Relaxed structures from a DFT study of MoCp(CO)2(NO) adsorbed on Mo(110) precovered with 4.6 NH per nm²

They can include metastable forms and reference structures, such as a clean host or a free molecule. Learned potentials proposed many of the starting structures, and made any amorphous part.

A slab (C7H13Mo101N9O3), relaxed in rev-vdW-DF2 with the first 50 atoms held:
133
Lattice="13.6343 0 0 -4.5448 12.8545 0 0 0 25" pbc="T T F"
Mo 0 0 6
Mo 2.727 0 6
Mo 5.454 0 6
Mo 8.181 0 6
Mo 10.907 0 6
Mo -0.909 2.571 6
Mo 1.818 2.571 6
Mo 4.545 2.571 6
Mo 7.272 2.571 6
Mo 9.998 2.571 6
Mo -1.818 5.142 6
Mo 0.909 5.142 6
Mo 3.636 5.142 6
Mo 6.363 5.142 6
Mo 9.089 5.142 6
Mo -2.727 7.713 6
Mo 0 7.713 6
Mo 2.727 7.713 6
Mo 5.454 7.713 6
Mo 8.181 7.713 6
Mo -3.636 10.284 6
Mo -0.909 10.284 6
Mo 1.818 10.284 6
Mo 4.545 10.284 6
Mo 7.272 10.284 6
Mo 0.909 1.286 8.226
Mo 3.636 1.286 8.226
Mo 6.363 1.286 8.226
Mo 9.089 1.286 8.226
Mo 11.816 1.286 8.226
Mo 0 3.856 8.226
Mo 2.727 3.856 8.226
Mo 5.454 3.856 8.226
Mo 8.181 3.856 8.226
Mo 10.907 3.856 8.226
Mo -0.909 6.427 8.226
Mo 1.818 6.427 8.226
Mo 4.545 6.427 8.226
Mo 7.272 6.427 8.226
Mo 9.999 6.427 8.226
Mo -1.818 8.998 8.226
Mo 0.909 8.998 8.226
Mo 3.636 8.998 8.226
Mo 6.363 8.998 8.226
Mo 9.089 8.998 8.226
Mo -2.727 11.569 8.226
Mo 0 11.569 8.226
Mo 2.727 11.569 8.226
Mo 5.454 11.569 8.226
Mo 8.181 11.569 8.226
Mo 5.478 0.029 10.422
Mo 10.028 2.542 10.443
Mo -0.891 2.585 10.422
Mo 4.541 2.568 10.442
Mo 7.293 2.598 10.43
Mo 0.93 5.178 10.407
Mo -0.021 7.728 10.42
Mo 5.465 7.695 10.393
Mo -0.928 10.251 10.414
Mo 7.255 10.296 10.443
Mo 6.353 12.818 10.432
Mo 0.039 0.018 10.464
Mo 1.845 2.539 10.501
Mo 3.658 5.126 10.487
Mo 6.377 5.142 10.476
Mo 9.093 5.107 10.467
Mo 11.807 5.126 10.485
Mo 2.723 7.722 10.478
Mo 8.165 7.72 10.451
Mo 10.869 7.683 10.471
Mo 1.832 10.279 10.495
Mo 4.531 10.261 10.466
Mo 9.995 10.26 10.461
Mo -1.8 12.832 10.49
Mo 3.652 12.847 10.454
Mo 0.025 11.529 12.527
Mo 6.435 1.246 12.573
Mo 11.77 1.167 12.647
Mo 9.1 1.322 12.589
Mo 8.264 3.824 12.604
Mo 0.096 3.883 12.599
Mo -0.85 6.331 12.615
Mo 7.232 6.391 12.641
Mo 1.72 6.474 12.612
Mo 6.31 8.899 12.644
Mo -1.853 8.965 12.639
Mo 3.687 8.969 12.607
Mo 9.007 9.034 12.625
Mo 8.289 11.541 12.607
Mo 0.801 1.374 12.701
Mo 5.52 3.695 12.701
Mo 10.966 3.829 12.717
Mo 2.737 3.918 12.684
Mo 4.495 6.469 12.667
Mo 10 6.467 12.711
Mo 2.793 11.553 12.745
Mo 5.501 11.559 12.716
Mo 3.704 1.308 12.832
Mo 0.859 8.909 12.789
Mo -2.71 11.609 12.777
N 2.092 0.487 13.944
N 12.674 2.618 13.852
N 6.855 4.774 13.9
N 11.363 5.475 13.918
N 3.09 5.614 13.896
N 10.309 8.13 13.905
N 2.334 9.855 13.923
N 7.061 10.42 13.852
N 10.344 0.364 13.952
O 4.032 3.02 13.964
C 5.175 0.076 14.087
C -1.096 10.55 14.13
O 6.501 0.104 14.382
O -0.688 9.29 14.419
H -0.926 2.618 14.878
H 6.816 4.791 14.925
H 11.508 5.448 14.934
H 3.183 5.471 14.908
H 10.478 8.134 14.917
H 2.275 9.946 14.943
H 7.127 10.379 14.875
H 10.358 0.36 14.978
Mo -1.08 12.354 14.995
H 5.734 0.117 16.907
H 3.636 1.822 16.931
H 1.369 0.351 17.035
C 3.578 0.738 16.995
H 0.215 10.446 16.984
C -0.367 11.364 17.017
C 0.142 12.69 16.976
H -2.476 10.595 17.068
C -1.794 11.441 17.052
C -2.16 12.816 17.051

A slab (C7H13Mo101N9O3), relaxed in rev-vdW-DF2 with the first 50 atoms held:
133
Lattice="13.6343 0 0 -4.5448 12.8545 0 0 0 25" pbc="T T F"
Mo 0 0 6
Mo 2.727 0 6
Mo 5.454 0 6
Mo 8.181 0 6
Mo 10.907 0 6
Mo -0.909 2.571 6
Mo 1.818 2.571 6
Mo 4.545 2.571 6
Mo 7.272 2.571 6
Mo 9.998 2.571 6
Mo -1.818 5.142 6
Mo 0.909 5.142 6
Mo 3.636 5.142 6
Mo 6.363 5.142 6
Mo 9.089 5.142 6
Mo -2.727 7.713 6
Mo 0 7.713 6
Mo 2.727 7.713 6
Mo 5.454 7.713 6
Mo 8.181 7.713 6
Mo -3.636 10.284 6
Mo -0.909 10.284 6
Mo 1.818 10.284 6
Mo 4.545 10.284 6
Mo 7.272 10.284 6
Mo 0.909 1.286 8.226
Mo 3.636 1.286 8.226
Mo 6.363 1.286 8.226
Mo 9.089 1.286 8.226
Mo 11.816 1.286 8.226
Mo 0 3.856 8.226
Mo 2.727 3.856 8.226
Mo 5.454 3.856 8.226
Mo 8.181 3.856 8.226
Mo 10.907 3.856 8.226
Mo -0.909 6.427 8.226
Mo 1.818 6.427 8.226
Mo 4.545 6.427 8.226
Mo 7.272 6.427 8.226
Mo 9.999 6.427 8.226
Mo -1.818 8.998 8.226
Mo 0.909 8.998 8.226
Mo 3.636 8.998 8.226
Mo 6.363 8.998 8.226
Mo 9.089 8.998 8.226
Mo -2.727 11.569 8.226
Mo 0 11.569 8.226
Mo 2.727 11.569 8.226
Mo 5.454 11.569 8.226
Mo 8.181 11.569 8.226
Mo 0.051 0.011 10.445
Mo 5.489 0.017 10.442
Mo 4.537 2.557 10.434
Mo 7.298 2.59 10.437
Mo 0.914 5.147 10.426
Mo 6.348 5.148 10.441
Mo -0.021 7.7 10.409
Mo 5.435 7.699 10.415
Mo -3.64 10.295 10.42
Mo 7.296 10.29 10.447
Mo 3.678 12.848 10.43
Mo 6.385 12.828 10.435
Mo 1.851 2.542 10.472
Mo -0.91 2.584 10.462
Mo 10.022 2.556 10.465
Mo -1.814 5.131 10.458
Mo 3.639 5.119 10.484
Mo 9.08 5.148 10.495
Mo 2.703 7.719 10.486
Mo 8.149 7.743 10.463
Mo 10.868 7.697 10.453
Mo -0.934 10.241 10.457
Mo 1.825 10.275 10.456
Mo 4.535 10.278 10.496
Mo -1.771 12.819 10.504
Mo 0.937 1.301 12.624
Mo 6.449 1.271 12.554
Mo 9.247 1.314 12.634
Mo 0.071 3.798 12.64
Mo 8.155 3.841 12.64
Mo -0.956 6.308 12.624
Mo 1.679 6.416 12.61
Mo 9.965 6.458 12.643
Mo 6.157 8.899 12.626
Mo -1.903 8.979 12.57
Mo 3.507 9.069 12.631
Mo 0.205 11.46 12.591
Mo 5.56 11.586 12.624
Mo 8.277 11.614 12.623
Mo 11.928 1.228 12.656
Mo 5.519 3.764 12.676
Mo 2.739 3.885 12.695
Mo 7.176 6.429 12.722
Mo 4.457 6.484 12.654
Mo 0.748 8.776 12.742
Mo 8.997 9.008 12.69
Mo 2.968 11.736 12.74
Mo 3.748 1.291 12.834
Mo 10.918 3.845 12.78
Mo -2.664 11.555 12.765
N 1.929 10.201 13.721
N 7.25 10.233 13.778
N 2.162 0.442 13.942
N 12.392 2.811 13.921
N 3.079 5.604 13.895
N 8.631 7.361 13.941
N 9.431 2.903 13.956
O 4.05 3 13.958
N 6.815 4.788 13.973
N 11.268 5.557 13.957
C 5.222 0.091 14.11
C -1.101 10.518 14.094
O 6.543 0.232 14.412
O -0.803 9.221 14.385
H 1.834 10.29 14.743
H 7.216 10.247 14.805
H 12.514 2.741 14.938
H 3.174 5.492 14.911
H 9.454 2.812 14.978
H 6.779 4.764 14.999
H 11.347 5.558 14.981
H 8.595 7.389 14.966
Mo -1.032 12.314 14.994
H 0.508 10.521 16.942
H 5.674 0.301 16.955
C 3.451 0.619 17.036
H 3.362 1.703 17.014
H -2.175 10.295 16.969
C -1.618 11.228 17.002
C -0.195 11.349 16.99
C -2.171 12.54 17.045
C 0.128 12.733 16.999
H -3.23 12.787 17.03

A slab (C7H13Mo101N9O3), relaxed in rev-vdW-DF2 with the first 50 atoms held:
133
Lattice="13.6343 0 0 -4.5448 12.8545 0 0 0 25" pbc="T T F"
Mo 0 0 6
Mo 2.727 0 6
Mo 5.454 0 6
Mo 8.181 0 6
Mo 10.907 0 6
Mo -0.909 2.571 6
Mo 1.818 2.571 6
Mo 4.545 2.571 6
Mo 7.272 2.571 6
Mo 9.998 2.571 6
Mo -1.818 5.142 6
Mo 0.909 5.142 6
Mo 3.636 5.142 6
Mo 6.363 5.142 6
Mo 9.089 5.142 6
Mo -2.727 7.713 6
Mo 0 7.713 6
Mo 2.727 7.713 6
Mo 5.454 7.713 6
Mo 8.181 7.713 6
Mo -3.636 10.284 6
Mo -0.909 10.284 6
Mo 1.818 10.284 6
Mo 4.545 10.284 6
Mo 7.272 10.284 6
Mo 0.909 1.286 8.226
Mo 3.636 1.286 8.226
Mo 6.363 1.286 8.226
Mo 9.089 1.286 8.226
Mo 11.816 1.286 8.226
Mo 0 3.856 8.226
Mo 2.727 3.856 8.226
Mo 5.454 3.856 8.226
Mo 8.181 3.856 8.226
Mo 10.907 3.856 8.226
Mo -0.909 6.427 8.226
Mo 1.818 6.427 8.226
Mo 4.545 6.427 8.226
Mo 7.272 6.427 8.226
Mo 9.999 6.427 8.226
Mo -1.818 8.998 8.226
Mo 0.909 8.998 8.226
Mo 3.636 8.998 8.226
Mo 6.363 8.998 8.226
Mo 9.089 8.998 8.226
Mo -2.727 11.569 8.226
Mo 0 11.569 8.226
Mo 2.727 11.569 8.226
Mo 5.454 11.569 8.226
Mo 8.181 11.569 8.226
Mo 5.475 0.021 10.41
Mo 10.01 2.547 10.434
Mo -0.895 2.586 10.428
Mo 4.545 2.555 10.431
Mo 7.293 2.585 10.424
Mo 0.922 5.123 10.435
Mo 0.006 7.721 10.448
Mo 5.444 7.687 10.425
Mo 8.194 7.722 10.437
Mo -0.933 10.261 10.395
Mo 7.266 10.305 10.447
Mo 0.045 0.016 10.452
Mo 10.942 0.002 10.461
Mo 1.849 2.54 10.477
Mo 3.644 5.121 10.512
Mo 6.378 5.143 10.458
Mo 9.093 5.109 10.452
Mo 11.811 5.137 10.468
Mo 2.722 7.692 10.489
Mo 10.885 7.688 10.467
Mo 1.855 10.255 10.488
Mo 4.557 10.266 10.472
Mo 10.001 10.265 10.46
Mo -1.798 12.83 10.462
Mo 3.678 12.82 10.493
Mo 0.06 11.518 12.524
Mo 6.458 1.241 12.588
Mo 0.859 1.349 12.642
Mo 9.147 1.33 12.602
Mo 0.06 3.825 12.59
Mo 8.236 3.83 12.592
Mo 10.893 3.831 12.641
Mo -0.823 6.325 12.6
Mo 7.341 6.39 12.633
Mo 6.362 8.823 12.608
Mo -1.859 8.959 12.637
Mo 9.021 9.045 12.63
Mo 8.301 11.573 12.616
Mo 11.832 1.241 12.655
Mo 5.521 3.648 12.658
Mo 2.727 3.911 12.703
Mo 4.66 6.36 12.705
Mo 10.023 6.449 12.72
Mo 1.81 6.505 12.729
Mo 0.81 8.981 12.705
Mo 3.672 8.97 12.744
Mo 2.762 11.585 12.703
Mo 3.732 1.295 12.821
Mo 5.518 11.454 12.765
Mo -2.679 11.593 12.767
N 7.159 10.321 13.828
N 10.415 0.361 13.92
N 2.113 0.477 13.927
O 4.046 2.988 13.945
N 6.155 5.245 13.864
N 11.46 5.379 13.889
N 3.173 5.542 13.915
N 10.316 8.103 13.911
N 2.181 8.161 13.975
N 4.025 10.627 14.005
C 5.217 0.056 14.088
C -1.085 10.539 14.125
O 6.532 0.128 14.41
O -0.708 9.276 14.423
H 10.433 0.375 14.946
H 6.174 5.191 14.89
H 11.573 5.305 14.906
H 3.305 5.4 14.923
H 10.496 8.112 14.922
H 7.219 10.264 14.852
H 2.197 8.124 15.001
H 3.973 10.645 15.031
Mo -1.058 12.35 14.979
H 5.772 0.003 16.901
H 3.774 1.823 16.894
C 2.418 0.038 17.019
H 1.428 0.486 16.984
C 3.654 0.744 16.968
H 0.114 10.392 16.983
C -0.417 11.34 17.011
C -1.839 11.498 17.034
C 0.166 12.634 16.966
H -2.569 10.693 17.051

A slab (C7H13Mo101N9O3), relaxed in rev-vdW-DF2 with the first 50 atoms held:
133
Lattice="13.6343 0 0 -4.5448 12.8545 0 0 0 25" pbc="T T F"
Mo 0 0 6
Mo 2.727 0 6
Mo 5.454 0 6
Mo 8.181 0 6
Mo 10.907 0 6
Mo -0.909 2.571 6
Mo 1.818 2.571 6
Mo 4.545 2.571 6
Mo 7.272 2.571 6
Mo 9.998 2.571 6
Mo -1.818 5.142 6
Mo 0.909 5.142 6
Mo 3.636 5.142 6
Mo 6.363 5.142 6
Mo 9.089 5.142 6
Mo -2.727 7.713 6
Mo 0 7.713 6
Mo 2.727 7.713 6
Mo 5.454 7.713 6
Mo 8.181 7.713 6
Mo -3.636 10.284 6
Mo -0.909 10.284 6
Mo 1.818 10.284 6
Mo 4.545 10.284 6
Mo 7.272 10.284 6
Mo 0.909 1.286 8.226
Mo 3.636 1.286 8.226
Mo 6.363 1.286 8.226
Mo 9.089 1.286 8.226
Mo 11.816 1.286 8.226
Mo 0 3.856 8.226
Mo 2.727 3.856 8.226
Mo 5.454 3.856 8.226
Mo 8.181 3.856 8.226
Mo 10.907 3.856 8.226
Mo -0.909 6.427 8.226
Mo 1.818 6.427 8.226
Mo 4.545 6.427 8.226
Mo 7.272 6.427 8.226
Mo 9.999 6.427 8.226
Mo -1.818 8.998 8.226
Mo 0.909 8.998 8.226
Mo 3.636 8.998 8.226
Mo 6.363 8.998 8.226
Mo 9.089 8.998 8.226
Mo -2.727 11.569 8.226
Mo 0 11.569 8.226
Mo 2.727 11.569 8.226
Mo 5.454 11.569 8.226
Mo 8.181 11.569 8.226
Mo 0.04 0.011 10.442
Mo 5.488 0.025 10.427
Mo -0.899 2.582 10.439
Mo 4.548 2.564 10.442
Mo 7.294 2.599 10.427
Mo 0.924 5.148 10.431
Mo -0.023 7.717 10.427
Mo 5.456 7.694 10.394
Mo 8.155 7.733 10.447
Mo -0.922 10.241 10.417
Mo 7.253 10.3 10.439
Mo 1.859 2.548 10.469
Mo 10.028 2.549 10.451
Mo 3.653 5.124 10.493
Mo 6.37 5.147 10.471
Mo 9.075 5.123 10.454
Mo 11.806 5.13 10.487
Mo 2.715 7.712 10.48
Mo 10.867 7.687 10.468
Mo 1.837 10.274 10.491
Mo 4.536 10.262 10.467
Mo 9.999 10.262 10.464
Mo -1.786 12.826 10.484
Mo 3.667 12.849 10.457
Mo 6.375 12.828 10.451
Mo 0.054 11.509 12.531
Mo 6.466 1.244 12.582
Mo 0.93 1.298 12.608
Mo 9.122 1.33 12.581
Mo 0.044 3.749 12.635
Mo 8.23 3.835 12.603
Mo -0.874 6.309 12.614
Mo 7.216 6.399 12.637
Mo 1.697 6.45 12.617
Mo -1.859 8.948 12.648
Mo 6.286 8.892 12.639
Mo 3.674 8.966 12.608
Mo 8.975 9.079 12.629
Mo 8.33 11.604 12.61
Mo 11.86 1.255 12.694
Mo 5.512 3.693 12.693
Mo 2.717 3.882 12.692
Mo 10.889 3.903 12.723
Mo 4.476 6.453 12.671
Mo 9.956 6.518 12.699
Mo 2.821 11.555 12.741
Mo 5.54 11.567 12.704
Mo 3.766 1.293 12.837
Mo 0.851 8.881 12.793
Mo -2.663 11.579 12.773
N 7.163 10.373 13.812
N 10.386 0.382 13.926
N 2.146 0.458 13.942
N 12.27 2.906 13.938
N 6.816 4.8 13.903
N 3.069 5.587 13.895
N 11.303 5.551 13.915
N 10.278 8.17 13.909
N 2.32 9.864 13.914
O 4.036 3.007 13.967
C 5.216 0.058 14.091
C -1.063 10.524 14.137
O 6.544 0.091 14.383
O -0.679 9.257 14.425
H 7.207 10.351 14.838
H 6.781 4.811 14.928
H 3.164 5.444 14.907
H 11.452 5.514 14.93
H 10.444 8.154 14.922
H 2.253 9.964 14.933
H 10.395 0.388 14.953
H 12.353 2.889 14.961
Mo -1.036 12.329 14.999
H 5.754 0.177 16.913
H 3.595 1.804 16.927
H 1.384 0.253 17.032
C 3.576 0.719 16.997
H 0.328 10.472 16.998
C -0.287 11.369 17.026
C 0.173 12.712 16.98
H -2.366 10.522 17.075
C -1.715 11.393 17.057
C -2.133 12.754 17.052

A slab (C7H13Mo101N9O3), relaxed in rev-vdW-DF2 with the first 50 atoms held:
133
Lattice="13.6343 0 0 -4.5448 12.8545 0 0 0 25" pbc="T T F"
Mo 0 0 6
Mo 2.727 0 6
Mo 5.454 0 6
Mo 8.181 0 6
Mo 10.907 0 6
Mo -0.909 2.571 6
Mo 1.818 2.571 6
Mo 4.545 2.571 6
Mo 7.272 2.571 6
Mo 9.998 2.571 6
Mo -1.818 5.142 6
Mo 0.909 5.142 6
Mo 3.636 5.142 6
Mo 6.363 5.142 6
Mo 9.089 5.142 6
Mo -2.727 7.713 6
Mo 0 7.713 6
Mo 2.727 7.713 6
Mo 5.454 7.713 6
Mo 8.181 7.713 6
Mo -3.636 10.284 6
Mo -0.909 10.284 6
Mo 1.818 10.284 6
Mo 4.545 10.284 6
Mo 7.272 10.284 6
Mo 0.909 1.286 8.226
Mo 3.636 1.286 8.226
Mo 6.363 1.286 8.226
Mo 9.089 1.286 8.226
Mo 11.816 1.286 8.226
Mo 0 3.856 8.226
Mo 2.727 3.856 8.226
Mo 5.454 3.856 8.226
Mo 8.181 3.856 8.226
Mo 10.907 3.856 8.226
Mo -0.909 6.427 8.226
Mo 1.818 6.427 8.226
Mo 4.545 6.427 8.226
Mo 7.272 6.427 8.226
Mo 9.999 6.427 8.226
Mo -1.818 8.998 8.226
Mo 0.909 8.998 8.226
Mo 3.636 8.998 8.226
Mo 6.363 8.998 8.226
Mo 9.089 8.998 8.226
Mo -2.727 11.569 8.226
Mo 0 11.569 8.226
Mo 2.727 11.569 8.226
Mo 5.454 11.569 8.226
Mo 8.181 11.569 8.226
Mo -0.004 0.013 10.418
Mo 5.497 0.011 10.417
Mo 9.995 2.541 10.433
Mo 4.526 2.583 10.407
Mo 7.277 2.595 10.412
Mo 5.469 7.691 10.4
Mo -0.01 7.751 10.405
Mo -0.911 10.256 10.407
Mo 7.249 10.285 10.447
Mo 9.993 10.266 10.447
Mo -0.876 2.567 10.489
Mo 1.824 2.568 10.535
Mo -1.813 5.135 10.466
Mo 0.939 5.147 10.48
Mo 3.635 5.147 10.485
Mo 9.086 5.118 10.451
Mo 6.359 5.158 10.454
Mo 2.726 7.725 10.492
Mo 8.196 7.709 10.454
Mo 10.889 7.682 10.477
Mo 1.838 10.281 10.498
Mo 4.535 10.263 10.472
Mo -1.809 12.836 10.458
Mo 3.643 12.849 10.46
Mo 6.349 12.833 10.454
Mo -0.003 11.565 12.54
Mo 3.757 1.284 12.603
Mo 6.402 1.303 12.605
Mo 9.095 1.362 12.59
Mo 5.512 3.76 12.568
Mo 8.224 3.873 12.605
Mo 10.764 3.861 12.613
Mo -0.805 6.45 12.593
Mo 1.753 6.452 12.606
Mo 7.309 6.452 12.633
Mo 3.723 8.971 12.599
Mo 6.341 8.951 12.643
Mo 9.055 8.986 12.606
Mo -2.803 11.535 12.622
Mo 8.258 11.551 12.609
Mo 11.849 1.255 12.706
Mo -0.118 3.866 12.724
Mo 4.548 6.397 12.717
Mo 10.057 6.425 12.741
Mo -1.81 9.01 12.686
Mo 2.796 11.575 12.748
Mo 5.477 11.621 12.718
Mo 0.95 1.226 12.813
Mo 0.886 8.974 12.776
Mo 2.694 3.831 12.859
N -1.786 5.125 13.845
N 6.055 5.319 13.843
N 10.357 0.44 13.939
N 3.079 5.594 13.935
N 10.365 8.098 13.923
N 2.37 9.865 13.92
N 6.951 10.521 13.869
N -0.443 2.216 13.987
C 5.146 0.096 14.081
C -1.371 10.824 14.055
N 2.4 1.741 14.151
O 6.447 0.106 14.422
O -0.762 9.659 14.451
O 2.522 3.008 14.743
H -1.783 5.121 14.872
H 6.128 5.245 14.865
H 10.464 8.151 14.944
H 2.312 9.947 14.942
H 7.059 10.457 14.887
Mo -1.244 12.768 14.885
H 10.361 0.414 14.964
H -0.474 2.316 15.009
H 3.103 5.497 14.957
H -1.915 10.443 16.742
H 0.65 11.263 16.673
C -1.578 11.473 16.818
C -0.22 11.904 16.78
C 4.338 0.477 16.886
H 5.224 1.106 16.863
C -2.406 12.627 16.934
C 2.992 0.919 16.979
H 2.667 1.956 16.999
H -3.493 12.636 16.957

A slab (C7H13Mo101N9O3), relaxed in rev-vdW-DF2 with the first 50 atoms held:
133
Lattice="13.6343 0 0 -4.5448 12.8545 0 0 0 27.5" pbc="T T F"
Mo 0 0 6
Mo 2.727 0 6
Mo 5.454 0 6
Mo 8.181 0 6
Mo 10.907 0 6
Mo -0.909 2.571 6
Mo 1.818 2.571 6
Mo 4.545 2.571 6
Mo 7.272 2.571 6
Mo 9.998 2.571 6
Mo -1.818 5.142 6
Mo 0.909 5.142 6
Mo 3.636 5.142 6
Mo 6.363 5.142 6
Mo 9.089 5.142 6
Mo -2.727 7.713 6
Mo 0 7.713 6
Mo 2.727 7.713 6
Mo 5.454 7.713 6
Mo 8.181 7.713 6
Mo -3.636 10.284 6
Mo -0.909 10.284 6
Mo 1.818 10.284 6
Mo 4.545 10.284 6
Mo 7.272 10.284 6
Mo 0.909 1.286 8.226
Mo 3.636 1.286 8.226
Mo 6.363 1.286 8.226
Mo 9.089 1.286 8.226
Mo 11.816 1.286 8.226
Mo 0 3.856 8.226
Mo 2.727 3.856 8.226
Mo 5.454 3.856 8.226
Mo 8.181 3.856 8.226
Mo 10.907 3.856 8.226
Mo -0.909 6.427 8.226
Mo 1.818 6.427 8.226
Mo 4.545 6.427 8.226
Mo 7.272 6.427 8.226
Mo 9.999 6.427 8.226
Mo -1.818 8.998 8.226
Mo 0.909 8.998 8.226
Mo 3.636 8.998 8.226
Mo 6.363 8.998 8.226
Mo 9.089 8.998 8.226
Mo -2.727 11.569 8.226
Mo 0 11.569 8.226
Mo 2.727 11.569 8.226
Mo 5.454 11.569 8.226
Mo 8.181 11.569 8.226
Mo 5.478 0.029 10.422
Mo 10.028 2.542 10.443
Mo -0.891 2.585 10.422
Mo 4.54 2.568 10.442
Mo 7.293 2.598 10.43
Mo 0.93 5.178 10.407
Mo -0.021 7.728 10.42
Mo 5.465 7.696 10.393
Mo -0.928 10.251 10.413
Mo 7.255 10.296 10.443
Mo 6.353 12.818 10.432
Mo 0.039 0.017 10.465
Mo 1.844 2.539 10.501
Mo 3.658 5.127 10.487
Mo 6.377 5.142 10.476
Mo 9.093 5.107 10.467
Mo 11.807 5.126 10.485
Mo 2.723 7.722 10.478
Mo 8.165 7.719 10.45
Mo 10.87 7.682 10.471
Mo 1.832 10.279 10.496
Mo 4.531 10.261 10.466
Mo 9.995 10.26 10.461
Mo -1.801 12.832 10.489
Mo 3.652 12.847 10.454
Mo 0.025 11.529 12.526
Mo 6.434 1.245 12.574
Mo 11.769 1.166 12.647
Mo 9.099 1.323 12.589
Mo 8.264 3.825 12.605
Mo 0.096 3.884 12.599
Mo -0.85 6.331 12.615
Mo 7.233 6.391 12.641
Mo 1.72 6.474 12.611
Mo 6.311 8.9 12.644
Mo -1.852 8.966 12.639
Mo 3.688 8.969 12.607
Mo 9.009 9.033 12.624
Mo 8.287 11.539 12.608
Mo 0.801 1.374 12.701
Mo 5.519 3.695 12.701
Mo 10.966 3.829 12.717
Mo 2.737 3.918 12.684
Mo 4.495 6.469 12.667
Mo 10 6.466 12.711
Mo 2.792 11.553 12.745
Mo 5.499 11.56 12.716
Mo 3.704 1.308 12.829
Mo 0.86 8.91 12.789
Mo -2.712 11.609 12.776
N 2.091 0.488 13.943
N 12.676 2.616 13.85
N 6.855 4.774 13.9
N 11.363 5.474 13.918
N 3.09 5.615 13.896
N 10.31 8.129 13.904
N 2.336 9.855 13.923
N 7.053 10.425 13.854
N 10.343 0.365 13.953
O 4.031 3.02 13.963
C 5.173 0.078 14.085
C -1.099 10.551 14.129
O 6.498 0.102 14.384
O -0.686 9.293 14.42
H -0.924 2.615 14.877
H 6.814 4.792 14.925
H 11.508 5.447 14.934
H 3.183 5.471 14.908
H 10.477 8.134 14.917
H 2.277 9.945 14.944
H 7.121 10.383 14.877
H 10.355 0.361 14.978
Mo -1.081 12.356 14.993
H 5.618 0.464 16.898
H 3.273 1.81 16.942
C 4.629 0.02 16.969
C 3.39 0.73 17.001
H 0.52 10.672 16.971
C -1.622 11.327 17.049
C -0.204 11.482 17.009
H -3.273 12.845 17.048
H -2.157 10.381 17.062
C -2.208 12.625 17.054

A slab (C7H13Mo101N9O3), relaxed in rev-vdW-DF2 with the first 50 atoms held:
133
Lattice="13.6343 0 0 -4.5448 12.8545 0 0 0 27.5" pbc="T T F"
Mo 0 0 6
Mo 2.727 0 6
Mo 5.454 0 6
Mo 8.181 0 6
Mo 10.907 0 6
Mo -0.909 2.571 6
Mo 1.818 2.571 6
Mo 4.545 2.571 6
Mo 7.272 2.571 6
Mo 9.998 2.571 6
Mo -1.818 5.142 6
Mo 0.909 5.142 6
Mo 3.636 5.142 6
Mo 6.363 5.142 6
Mo 9.089 5.142 6
Mo -2.727 7.713 6
Mo 0 7.713 6
Mo 2.727 7.713 6
Mo 5.454 7.713 6
Mo 8.181 7.713 6
Mo -3.636 10.284 6
Mo -0.909 10.284 6
Mo 1.818 10.284 6
Mo 4.545 10.284 6
Mo 7.272 10.284 6
Mo 0.909 1.286 8.226
Mo 3.636 1.286 8.226
Mo 6.363 1.286 8.226
Mo 9.089 1.286 8.226
Mo 11.816 1.286 8.226
Mo 0 3.856 8.226
Mo 2.727 3.856 8.226
Mo 5.454 3.856 8.226
Mo 8.181 3.856 8.226
Mo 10.907 3.856 8.226
Mo -0.909 6.427 8.226
Mo 1.818 6.427 8.226
Mo 4.545 6.427 8.226
Mo 7.272 6.427 8.226
Mo 9.999 6.427 8.226
Mo -1.818 8.998 8.226
Mo 0.909 8.998 8.226
Mo 3.636 8.998 8.226
Mo 6.363 8.998 8.226
Mo 9.089 8.998 8.226
Mo -2.727 11.569 8.226
Mo 0 11.569 8.226
Mo 2.727 11.569 8.226
Mo 5.454 11.569 8.226
Mo 8.181 11.569 8.226
Mo 0.051 0.011 10.445
Mo 5.489 0.017 10.442
Mo 4.537 2.557 10.434
Mo 7.298 2.59 10.437
Mo 0.914 5.147 10.426
Mo 6.348 5.148 10.441
Mo -0.021 7.7 10.409
Mo 5.435 7.699 10.415
Mo -3.64 10.295 10.42
Mo 7.296 10.29 10.447
Mo 3.678 12.848 10.43
Mo 6.385 12.828 10.436
Mo 1.851 2.542 10.472
Mo -0.91 2.584 10.462
Mo 10.022 2.556 10.465
Mo -1.814 5.131 10.458
Mo 3.639 5.119 10.484
Mo 9.08 5.148 10.495
Mo 2.703 7.719 10.486
Mo 8.149 7.743 10.463
Mo 10.868 7.697 10.453
Mo -0.934 10.241 10.457
Mo 1.825 10.275 10.456
Mo 4.535 10.278 10.496
Mo -1.771 12.819 10.504
Mo 0.937 1.301 12.624
Mo 6.449 1.27 12.554
Mo 9.247 1.314 12.634
Mo 0.071 3.798 12.64
Mo 8.155 3.84 12.64
Mo -0.956 6.308 12.624
Mo 1.679 6.416 12.61
Mo 9.965 6.458 12.643
Mo 6.157 8.899 12.626
Mo -1.903 8.979 12.57
Mo 3.507 9.069 12.631
Mo 0.205 11.46 12.591
Mo 5.56 11.586 12.624
Mo 8.277 11.614 12.623
Mo 11.928 1.228 12.656
Mo 5.519 3.764 12.676
Mo 2.739 3.885 12.695
Mo 7.176 6.429 12.722
Mo 4.457 6.484 12.654
Mo 0.748 8.776 12.742
Mo 8.997 9.008 12.69
Mo 2.968 11.736 12.74
Mo 3.748 1.29 12.834
Mo 10.918 3.845 12.78
Mo -2.664 11.555 12.764
N 1.929 10.202 13.721
N 7.25 10.233 13.779
N 2.162 0.442 13.942
N 12.392 2.811 13.921
N 3.079 5.604 13.895
N 8.631 7.361 13.941
N 9.431 2.903 13.957
O 4.05 3 13.958
N 6.815 4.788 13.973
N 11.268 5.557 13.957
C 5.221 0.091 14.11
C -1.101 10.518 14.093
O 6.542 0.233 14.413
O -0.802 9.221 14.385
H 1.834 10.29 14.742
H 7.216 10.247 14.806
H 12.514 2.741 14.938
H 3.174 5.492 14.911
H 9.454 2.812 14.978
H 6.78 4.763 14.999
H 11.347 5.558 14.981
H 8.594 7.389 14.966
Mo -1.032 12.313 14.994
H 0.519 10.529 16.942
H 5.665 0.315 16.958
C 3.44 0.616 17.037
H 3.342 1.699 17.016
H -2.161 10.283 16.965
C -1.612 11.22 17
C -0.19 11.353 16.989
C -2.175 12.528 17.044
C 0.123 12.739 17
H -3.236 12.767 17.028
